crystal; system; method; remark; result
substitutional Cl on the O site in amorphous In-Zn-O (In:Zn = 1:3); on a fourfold-coordinated O site with Zn (1.95, 1.98, 2.01 Å) and In (2.22 Å) neighbors in the pristine host; DD-PBE0; "a learned potential made the glass; not checked against measurements; one site in one model"; "incorporation energy of ½Cl2 into the O vacancy (initial charge 0, final charge +1, Fermi energy at the CBM, negative if exothermic) -1.82 eV; incorporation energy of ½Cl2 into the O vacancy (initial charge +2, final charge +1, Fermi energy at the CBM, negative if exothermic) -3.39 eV"
the gas-phase dissociative ionization e⁻ + Ta(O)H → TaH + O⁺ + 2 e⁻; -; r2SCAN-D4//ωB97X-D3(BJ); "not checked against measurements; includes a large, rough spin-orbit shift; a ground state's spin is unsure"; thermochemical threshold at 0 K 21.97 eV
gaseous GeMe2I; name: iododimethylgermanium; binary-encounter-Bethe (BEB) theory on Hartree-Fock orbitals with an ωB97M-V threshold; not checked against measurements; "maximum total electron-impact ionization cross section 14.8 Å²; position of the maximum in the electron ionisation cross-section 60 eV"
clean Mo(110); "MoO2Cl2 adsorbed on a full inhibitor layer of butanoic acid (bound by nPrCOOH → C4H7O* + O* + ½ H2; 3.9 per nm²), lateral cell area: 1.54 nm²"; transition-state theory on r2SCAN+rVV10; "not checked against measurements; it binds more strongly between the inhibitors; the inhibitors move aside, over an unknown barrier; with estimated vibrations"; "activation energy of non-dissociative desorption at 400 °C (Arrhenius) 1.31 eV; log10(A_des / s⁻¹) for molecular desorption at 400 °C 18.2; lg(k_des/s⁻¹), molecular desorption, T = 250 °C 5.5; lg(k_des/s⁻¹), molecular desorption, T = 400 °C 8.4; lg(k_des/s⁻¹), molecular desorption, T = 550 °C 10.1"